DFT results

Calculations on the reaction C3H9OSi* + H* → C3H10OSi at a full inhibitor layer of (dimethylamino)trimethylsilane (bound by SiMe3(NMe2) + H* → SiC3H9* + C2H7N; 2.8 per nm²) on amorphous SiO2 with 4.1 OH per nm² (1.45 nm² cell) with transition-state theory on ωB97M-V//r2SCAN+rVV10 (remark: r2SCAN+rVV10 missed its lab check on layers' densities and losses; one patch of a glass that a learned potential made; the slab has a lower form; with estimated vibrations) yield a Arrhenius activation energy of desorption of the gaseous product (250 °C) of 0.61 eV and a log10 of the rate constant of desorption of the gaseous product in s⁻¹ (250 °C) of 11.5.
With transition-state theory on rev-vdW-DF2//r2SCAN+rVV10, we obtain for the reaction [CH3O3S]* + Ru(tmm)(CO)3 → [CH3O3S]Ru(tmm)(CO)2* + CO (Ru(tmm)(CO)3 = tricarbonyl(trimethylenemethane)ruthenium) at a full inhibitor layer of methanesulfonic acid (bound by MeSO3H + NH2* → CH3SO3* + NH3; 3.4 per nm²) on amorphous Si3N4 with 4.3 NH2 and 4.3 NH per nm² (1.16 nm² cell, gas at 10 Pa) (remark: not checked against measurements; its edge-sharing tetrahedra may be unusually reactive; one patch of a glass that a learned potential made; the slab has a lower form; with estimated vibrations) a Arrhenius activation energy of desorption of the gaseous product (250 °C) of 0.10 eV and a log10 of the rate constant of desorption of the gaseous product in s⁻¹ (250 °C) of 12.6.